Computed values

We ran rev-vdW-DF2 on the reaction Si2H6* → 2 SiH3* on Si-terminated tetragonal MoSi2(112) precovered with 3.6 (Cp) per nm² (1.65 nm² cell) (remark: this method missed its lab check on clean surfaces' barriers; the layer rearranges into a higher form than its reference, and a lower one may exist; the barrier may be too high, as the path starts above the reactants' lowest state; the search may have missed a lower arrangement of the layer) and found that its reverse activation barrier from the separately adsorbed products is 1.86 eV. We ran binary-encounter-Bethe (BEB) theory on G0W0 levels//ωB97X-D3(BJ) on gaseous MoCpMe (name: (cyclopentadienyl)(methyl)molybdenum) (remark: not checked against measurements) and found that its total electron-impact ionization cross section at 8 eV is 0.691 Å², its total electron-impact ionization cross section at 10 eV is 1.94 Å², its total electron-impact ionization cross section at 12 eV is 3.68 Å², its total electron-impact ionization cross section at 15 eV is 6.58 Å², its total electron-impact ionization cross section at 20 eV is 11.4 Å² and its total electron-impact ionization cross section at 30 eV is 17.9 Å². When a Zn atom (bonded to 4 O; 3.98 Å from the defect) at an O vacancy (charge 0; the missing O was bonded to 3 Ga; nearest metals Ga at 1.3 Å, Ga at 1.8 Å, Ga at 2.9 Å, Zn at 3.4 Å and Ga at 3.5 Å) in amorphous Ga-Zn oxide (Ga:Zn = 2:1) is calculated with LAK on r2SCAN geometries (remark: such values missed their lab check; a learned potential made the glass; includes a lasting rearrangement of the glass; the sign means little, as η is near 1), the quadrupole coupling C_Q of ⁶⁷Zn is 24.2 MHz. We ran r2SCAN+rVV10 on Co dopant at the coincidence-site-lattice interface between Rh(111) and two stacked graphene sheets (most stable site, one solute atom per 0.81 nm², matched at 13:16 surface cells, rotated by 13.9°, graphene strained by -1.6% and -1.6%) (remark: an idealized interface, with no sites tried inside the graphene) and found that its shortest Co-Rh distance from the solute is 2.59 Å, its Bader charge of the Co solute is 0.53 e, its Hirshfeld magnetic moment of the Co solute is 2.20 μB and its Voronoi volume of the Co solute is 13.0 Å³. When the reactant complex of the gas-phase protolysis Hf(OH)2I2 + H2O → Hf(OH)3I + HI (singlet) is calculated with ωB97X-D3(BJ), the Hf-I distance (bond that the reaction breaks) is 2.76 Å, the Hf-I Mayer bond order (bond that the reaction breaks) is 0.89, the H-O distance (bond that the reaction breaks) is 0.97 Å, the H-O Mayer bond order (bond that the reaction breaks) is 0.94, the Hf-O distance (bond that the reaction forms) is 2.35 Å and the Hf-O Mayer bond order (bond that the reaction forms) is 0.34. We ran DFT-r2SCAN on an O atom (bonded to 2 In and 1 Ga at 2.00 to 2.09 Å) in amorphous In-Ga-Zn-O (In:Ga:Zn = 2:3:1) (defect-free, quenched sample 8) (remark: such values missed their lab check; a learned potential made the glass) and found that its quadrupole coupling C_Q of ¹⁷O is 3.46 MHz and its field-gradient asymmetry η is 0.62. When a suspended (111)-oriented film, 3.08 nm in thickness, of cubic Rh (Fm-3m) (14 atomic layers, with 8 O atoms/nm² adsorbed in an ordered layer on the top face, 300 K, current along [10-1]) is calculated with PBEsol on rescaled r2SCAN geometries (remark: not checked against measurements), the ballistic conductance per width is 61.2 G₀/nm, the ballistic conductance per cross-sectional area is 1.55 ×10¹⁵ S/m², the ratio to the bulk's ballistic conductance per area is 0.667 and the ratio to the bulk's conductivity (at the same constant relaxation time) is 0.472. We ran rev-vdW-DF2 on the band of the rock of CH3 bonded to Si (mixed with the rock of CH3 bonded to Mo and Si; the higher in wavenumber of 2 such; one mode per cell) at the reacting site after the step SiHMe3 → SiMe3* + H* on bare Mo(110) (1.1 nm² cell) (remark: not checked against measurements; the product may have lower forms) and found that its infrared intensity (per cell, field normal to the surface) is 0.0 km/mol. We ran RPBE ΔSCF on r2SCAN+rVV10 geometries on a C atom (bonded to H and 2 C; one of 4 alike) of intact adsorbed benzotriazole on distorted form of the adsorbate-free c-TaN(100) surface (coverage 0.65 per nm²) (remark: its lab check passed, but had no case like this; the thin slab distorts; the surface is metastable, as it has a lower form; the slab is probably too thin, so it may be 0.4 eV off) and found that its core-level C 1s binding energy (from the Fermi level, calibrated to one measured line) is 284.85 eV. When wurtzite GaN alloyed with Be and Zr at 4.17% and 4.17% of the cation sites, respectively (stress-free, one quasi-random Ga44Be2Zr2N48 cell) is calculated with DFT-HSE06 (remark: not checked against measurements), the electromechanical coupling kt² is 1.9 %. We ran DFT-HSE06 on the Zr–Zr complex (Zr$_{Sc}$–Zr$_{Sc}$) in cubic Sc$_2$O$_3$ (Ia-3) (in its lowest form at each charge) (remark: not checked against measurements) and found that its relaxation volume (charge -1, Fermi level at the valence band top) is 8.4 Å³ and its relaxation volume (charge -1, Fermi level at the conduction band bottom) is 7.1 Å³. When an O atom (bonded to 3 In; 3.08 Å from the defect) at an O vacancy holding two H (charge +2; as one H on metal and a hydroxyl; the missing O was bonded to 3 In and 1 Zn; nearest metals Zn at 1.9 Å, In at 2.1 Å, In at 2.2 Å, Ga at 3.7 Å and In at 3.8 Å) in amorphous In-Ga-Zn-O (In:Ga:Zn = 2:1:2) is calculated with LAK on r2SCAN geometries (remark: such values missed their lab check; a learned potential made the glass; the sign means little, as η is near 1), the quadrupole coupling C_Q of ¹⁷O is -3.29 MHz.